Computed values

SrSi$_{7}$N$_{10}$ [Pc], electrons by r²SCAN+SOC → Seebeck coefficient at 600 K and a carrier concentration of 1e+18 cm⁻³ -488 uV/K, Seebeck coefficient at 600 K and a carrier concentration of 1e+19 cm⁻³ -293 uV/K, Seebeck coefficient at 600 K and a carrier concentration of 1e+20 cm⁻³ -122 uV/K, Seebeck coefficient at 600 K and a carrier concentration of 1e+21 cm⁻³ -52 uV/K
DyBi$_{2}$O$_{4}$I [P4/mmm], electrons by hybrid DFT (HSE06) → Seebeck coefficient at 600 K and a carrier concentration of 1e+18 cm⁻³ -406 uV/K, Seebeck coefficient at 600 K and a carrier concentration of 1e+19 cm⁻³ -216 uV/K, Seebeck coefficient at 600 K and a carrier concentration of 1e+20 cm⁻³ -72 uV/K